DFT results

- MnPd9Zn2 (space group P4/mmm): r2SCAN ω$_{p}$ 4.01 eV, rms Fermi velocity ⟨v_F²⟩^(1/2) 3.08 ×10⁵ m/s, electrical resistivity times electron MFP 11.4 ×10⁻¹⁶ Ω m², plasma frequency along the direction where it is lowest 3.37 eV, maximum Drude plasma frequency 4.30 eV, ρ$_{0λ}$ along the best axis 10.1 ×10⁻¹⁶ Ω m²
- TiCu3Zn (space group Cmcm): r2SCAN ω$_{p}$ 3.55 eV, rms Fermi velocity ⟨v_F²⟩^(1/2) 4.73 ×10⁵ m/s, electrical resistivity times electron MFP 19.5 ×10⁻¹⁶ Ω m², plasma frequency along the direction where it is lowest 2.44 eV, maximum Drude plasma frequency 4.42 eV, ρ$_{0λ}$ along the best axis 13.7 ×10⁻¹⁶ Ω m²